Simulation summary

With r2SCAN meta-GGA, we obtain for intermetallic U₂ReOs₂ in No. 63 (non-spin-polarized) a calculated E_gap of 0.0 eV.
With GGA-PBEsol, we obtain for NpSi₂ (neptunium disilicide) in No. 141 a calculated E_gap of 0.0 eV.
With r2SCAN meta-GGA, we obtain for YNiSi in Pnma a calculated E_gap of 0.0 eV.
With r2SCANh, we obtain for CdS2O7 in P21/c a calculated E_gap of 6.0 eV.
Experimentally, WB (I41/amd) has a band gap of 0 eV (a metal, no gap). With GGA-PBE, we obtain for α-tungsten monoboride a calculated E_gap of 0.0 eV.
Calculations on CsLuI₃ (cesium lutetium iodide) in No. 194 with HSE06 hybrid DFT yield a calculated E_gap of 0.0 eV.
Calculations on NaLiMg₂F₆ (sodium lithium magnesium fluoride) in No. 71 with r2SCAN meta-GGA yield a calculated E_gap of 8.0 eV.
With r2SCAN meta-GGA, we obtain for Li2Ba5CaN2 in Amm2 a calculated E_gap of 0.0 eV.
Calculations on K₂OsI₆ (potassium osmium iodide) in No. 139 with r2SCAN+rVV10 yield a calculated E_gap of 0.4 eV.
Calculations on LiMn2F6 in P321 with r2SCAN+U yield a calculated E_gap of 0.3 eV.
Experimentally, CF0.5 (alloy, fluorinated graphene) has an optical gap of 2.2 eV (exfoliated few-layer sheets, diffuse reflectance spectroscopy). With HSE06 hybrid DFT, we obtain for C2F in P-3m1 a calculated E_gap of 5.5 eV.
Calculations on TmAgP₂Se₆ in No. 163 with r2SCAN+rVV10 (remark: 4f levels left out) yield a calculated E_gap of 1.9 eV.
Calculations on CdAsP in P4322 with HSE06 hybrid DFT yield a calculated E_gap of 1.2 eV.
With HSE06 hybrid DFT, we obtain for LiBaPb₂MgF₉ in No. 107 a calculated E_gap of 6.2 eV.
With HSE06 hybrid DFT, we obtain for ordered GaSe₀.₅S₀.₅ in No. 160 a calculated E_gap of 2.2 eV.
Calculations on La2ICl2 in C2/m with r2SCAN+rVV10 yield a calculated E_gap of 0.3 eV.
With r2SCANh, we obtain for BC₄N in No. 156 a calculated E_gap of 4.0 eV.
With DD-r2SCANH with spin-orbit coupling, we obtain for Cs2PtF6 in P-3m1 a calculated E_gap of 8.0 eV.
With HSEsol, we obtain for CaAl₂Se₄ (calcium aluminum selenide) in No. 66 a calculated E_gap of 3.8 eV.
Calculations on intermetallic PaAl₂ in No. 194 with r2SCAN meta-GGA yield a calculated E_gap of 0.0 eV.
Calculations on Be2HBO3F2 in P2 with HSE06 hybrid DFT yield a calculated E_gap of 8.0 eV.
With HSE06 hybrid DFT, we obtain for BaFeO₂F in No. 123 a calculated E_gap of 2.9 eV.
Calculations on CsGeCl₃ (cesium trichlorogermanate) in No. 19 with r2SCAN+rVV10 yield a calculated E_gap of 4.1 eV.
With HSE06 hybrid DFT, we obtain for AlO(OH) in Pmn21 a calculated E_gap of 8.0 eV.
With r2SCAN meta-GGA, we obtain for intermetallic CaLaCd₂ in No. 225 a calculated E_gap of 0.0 eV.
With HSE06 hybrid DFT, we obtain for PtSeCl in No. 12 a calculated E_gap of 2.4 eV.
With r2SCANh, we obtain for Ba₄ZrTi₃O₁₂ (barium zirconium titanium oxide) in No. 160 a calculated E_gap of 3.9 eV.
With r2SCAN meta-GGA, we obtain for Mn₂(CO₃)F₂ in No. 5 a calculated E_gap of 2.9 eV.
Calculations on PbTaO4 in P2/c with r2SCAN+rVV10 yield a calculated E_gap of 1.6 eV.
With r2SCAN meta-GGA, we obtain for NiCo₂VS₄ (nickel cobalt vanadium sulfide) in No. 111 a calculated E_gap of 0.0 eV.
With DD-r2SCANH with spin-orbit coupling, we obtain for Rb₂GeS₃ in No. 12 a calculated E_gap of 4.6 eV.
Calculations on Ba₂VWO₆ (barium vanadium tungsten oxide) in No. 166 with r2SCAN+U yield a calculated E_gap of 0.8 eV.